Computed values

formula & space group & system & functional & remark & result \\
\hline
ordered Zr$_{0.5}$Ti$_{0.5}$Ge$_{0.5}$Si$_{1.5}$ & C2 & (100) slab, 8.7-Å-thick slab & GGA-PBEsol & - & workfunction 4.10 eV \\
MgBePb$_{2}$P$_{4}$ & I$\bar{4}$ & - & GGA-PBEsol & doubtful: the gap is so narrow that the bands may be inverted & hole effective mass (harmonic mean over directions) 0.110 m₀ \\
ordered Cs$_{0.5}$Rb$_{0.5}$SbS$_{2}$ & C2 & (100) slab, 11.8-Å-thick slab & HSE & - & computed E$_{gap}$ 2.51 eV \\
Ir$_{3}$Te$_{2}$ & R32 & - & GGA-PBEsol & - & DOS near E$_{F}$ (about ±0.4 eV) 0.814 states/eV per atom \\
Ta4Nb4AsP7 & Cm & Hf substituting for Ta (site 2 of 4), 1 in 8 & optB86b-vdW & doubtful: it includes the strain energy of another functional's geometry & substitution energy E$_{sub}$ -0.36 eV \\
ordered AlTeBr$_{0.5}$I$_{0.5}$ & Cm & arsenic on the tellurium site (site 1 of 2), 1-in-12 replacement & r²SCAN+D3(BJ) & - & unit-cell edge length a 15.41 Å; length of lattice vector b 4.094 Å; c-axis lattice parameter 7.314 Å; average distance from the dopant site to its 3 nearest neighbors 2.439 Å; change in cell volume per atom -1.996 % \\
Na2TcI6 & R-3 & S substituting for I, 1 in 24 & rVV10 & - & DOS near E$_{F}$ (about ±0.4 eV) 0.762 states/eV per atom \\
Y2Rh5P2 & P4/mmm & neutral H interstitial, 36-atom cell & GGA-PBEsol & - & DOS near E$_{F}$ (about ±0.4 eV) 0.443 states/eV per atom \\